MoWAu<sub>4</sub> (No. 38) was studied in EAM (force field), where its MoAu<sub>2</sub>–WAu<sub>2</sub> mixing energy (Cmcm endmembers as reference) equals 5.649 meV atom⁻¹.